Calculated properties

Q: What does rSCAN give for Ba2BiSbO6 (R-3) (remark: doubtful: it includes the strain energy of another functional's geometry)?
A: The energy of mixing from BaBiO3 and BaSbO3 in the R-3 structure is -146.2 meV/atom.